Computed values

Q: What does HSE06 give for the Sc4Ag2ZnGa(11-20) surface [R-3m, rhombohedral] (4.7 Å thick film)?
A: The electronic DOS in a window of about ±0.2 eV centered on the Fermi energy is 0.644 states/eV per atom.

Task: estimate the r²SCAN+SOC result for InGa4PSb4 [R3m, rhombohedral].
Answer: electronic DOS in a window of about ±0.2 eV centered on the Fermi energy 0.034 states/eV per atom